Formula; Space group; Theory; Remark; Result
HfZr₂Co₃Ni₃Ga₃; Imm2; TM; -; "density of states within about 0.4 eV of the Fermi energy 0.505 states/eV per atom; spin polarization near the Fermi level -10.02 %; largest single-site spin moment (m_max) 1.239 μ_B"
V₆SiAs; Pm3̄; GGA-PBEsol; doubtful; bulk resistivity at room temperature 123 micro-ohm cm